DFT results

formula & symmetry & system & theory & remark & isotropic ²⁹Si hyperfine coupling a [MHz] & axial ²⁹Si hyperfine coupling b (A∥ = a + 2b) [MHz] \\
\hline
diamond cubic Si & Fd-3m & Mn on Si's site, charge -1, spin 2, about Cs symmetry, nucleus: Si with 4 Si at 2.33 to 2.36 Å, 3.94 Å from the atom with the most spin & DD-PBE0 on HSE06 geometries & may be spin-contaminated; the isotropic part lacks core polarization & -6.38 & -0.69 \\
4H-SiC & - & defect pair of a C self-interstitial and a C self-interstitial, 4H polytype, charge +1, spin 1/2, about Cs symmetry, nucleus: Si with 4 C at 1.86 to 1.89 Å, 2.8 Å from the atom with the most spin & HSE & the isotropic part lacks core polarization & -34.4 & -4.66 \\
low quartz (SiO$_{2}$) & - & Re replacing Si, charge -1, spin 2, about C2 symmetry, nucleus: Si with 4 O at 1.57 to 1.63 Å, 3.31 Å from the atom with the most spin, mean of 2 alike & HSE & the ground state is unsure; the isotropic part lacks core polarization & -7.99 & -0.67 \\
β-Si$_{3}$N$_{4}$ & #176 & defect pair of O replacing N and C replacing Si, charge 0, spin 1/2, on the N site with 3 Si at a mean 1.73 Å, about Cs symmetry, nucleus: Si with 4 N at 1.72 to 1.77 Å, 2.79 Å from the atom with the most spin, mean of 2 alike & r²SCAN on HSE06 geometries & the isotropic part lacks core polarization & -4.42 & -1.28 \\